Calculated properties

Formula  Space group  System  Functional  Computed smallest direct gap [eV]  expt.
galena (PbS)  Fm-3m  (001) surface, 12.0 Å film  HSE  1.923  bulk PbS (rocksalt, Fm-3m): smallest direct gap = 0.41 eV (300 K, direct)
AlSb  F-43m  (110) surface, 17.4 Å film  PBE+D4  1.278  bulk AlSb (F-43m): smallest direct gap = 2.22 eV (300 K)